Computed values

r2SCAN+rVV10 gives the reaction GeCl4(g) → GeCl3* + Cl* (dissociative adsorption) at the two atoms of one dimer (bare Ge and bare Ge) on otherwise Cl-covered Ge(001)-2×1 (2.56 nm² cell) a Ge-Ge bond length of the newly formed bond in the product of 2.45 angstrom and a length of the newly formed Cl-Ge bond in the product of 2.16 angstrom.